HgMnBr6 (C2/m)
functional: r2SCAN+rVV10
magnetization M: 0.38 μB per atom